| Compound | System | Theory | Remark | Adsorption energy (negative if bound) [eV] |
|---|---|---|---|---|
| hexafluoroacetylacetone (enol) adsorbed on α-cristobalite SiO2(101) with 4.9 single silanols per nm² | molecular adsorption, coverage 0.61 nm⁻² | HSE06-D3//r²SCAN+rVV10 | the same calculation in r2SCAN+rVV10 missed its lab check | -0.64 |